Simulation summary

At the GGA-PBEsol level, a single Ag adatom on the Pd(100) surface shows a nearest Pd neighbor distance in the transition-state geometry of the most favorable hop of 2.60 Å, a perpendicular height at the transition state for the most favourable hop, referenced to the clean surface's highest atom of 2.12 Å, a Bader charge at the saddle point of the lowest-barrier hop of 0.16 e and an adatom spin moment magnitude (Hirshfeld) at the lowest-barrier hopping saddle point of 0.00 μ_B.
At the r2SCAN+rVV10 level, a single Co adatom on Ru(0001) covered by one pseudomorphic Pd layer (remark: the added element's arrangement is assumed) shows a nearest Pd neighbor distance in the transition-state geometry of the most favorable hop of 2.39 Å, a perpendicular height at the transition state for the most favourable hop, referenced to the clean surface's highest atom of 1.90 Å, a Bader charge at the saddle point of the lowest-barrier hop of 0.44 e and an adatom spin moment magnitude (Hirshfeld) at the lowest-barrier hopping saddle point of 2.50 μ_B.